Simulation summary

r²SCAN+SOC gives ZrTiPd2Si4 (P4mm) a heat of formation of -0.58 eV atom⁻¹. r2SCAN gives GaInS2 (Ima2, orthorhombic) a heat of formation of -0.68 eV atom⁻¹. RPA@r²SCAN gives ClS3Tl (R3m, rhombohedral) a heat of formation of -0.16 eV atom⁻¹. RPA@r²SCAN gives BrF3Li2Pd (Amm2, orthorhombic) (remark: doubtful: it includes the strain energy of another functional's geometry) a heat of formation of -1.87 eV atom⁻¹. TM gives AgRu2W (Cmcm, orthorhombic) (remark: doubtful: it includes the strain energy of another functional's geometry) a heat of formation of 0.35 eV atom⁻¹. MACE-MPA-0 (machine-learned potential) predicts that CaB2SiS6 (P1) has a heat of formation of -0.77 eV atom⁻¹. HSE06 gives Cu2V (Cmcm, orthorhombic) a heat of formation of 0.22 eV atom⁻¹. vdW-DF-cx gives Co2Ge2Zn (P-3m1, trigonal) a heat of formation of -0.18 eV atom⁻¹. r2SCAN predicts that Sr2Zn2O2SeTe (P3m1) has a heat of formation of -1.91 eV atom⁻¹. r2SCAN predicts that GeIr3 (I4/mcm, tetragonal) has a heat of formation of -0.09 eV atom⁻¹. PBEsol gives CoF6Sn (R-3, rhombohedral) a heat of formation of -2.16 eV atom⁻¹. PET-MAD-S 1.6 (machine-learned potential) gives MoNbPt6Zn4 (I4/mmm, tetragonal) a heat of formation of -0.59 eV atom⁻¹. WC predicts that NbO4Y (P2/c, monoclinic) (remark: doubtful: it includes the strain energy of another functional's geometry) has a heat of formation of -3.42 eV atom⁻¹. PET-OMAD-S (machine-learned potential) gives ZrCu2Ge (Fm-3m) a heat of formation of -0.18 eV atom⁻¹. PBEsol gives In3N4Ti (Pm, monoclinic) a heat of formation of -0.29 eV atom⁻¹. HSE06 predicts that In2Mg (R32, rhombohedral) (remark: doubtful: it includes the strain energy of another functional's geometry) has a heat of formation of -0.04 eV atom⁻¹.